First-principles data

compound	space group	functional	formation energy [eV per atom]
MgScAlHfN$_{4}$	P2/m	HSE06 hybrid DFT	-1.56